{"formula": "low quartz (O₂Si)", "case": "H interstitial paired with an O vacancy defect, charge 0, spin 1/2, about C1 symmetry, nucleus: O with 2 Si at 1.62 to 1.64 Å, 1.64 Å from the atom with the most spin", "xc": "r2SCAN on HSE06 geometries", "remark": "this charge is never the stable one", "quadrupolar coupling constant χ of oxygen-17 [MHz]": -4.49, "atomic spin population (Voronoi partitioning) [electrons]": 0.071}